DFT results

Task: estimate the BEEF-vdW on rescaled rev-vdW-DF2 geometries result for inward diffusion of C at the Rh(110) surface (1.6 C atoms/nm², from its most stable site up to 2.15 Å deep to that 2.15 to 4.3 Å deep).
Answer: overall classical barrier height (ZPE excluded) 1.86 eV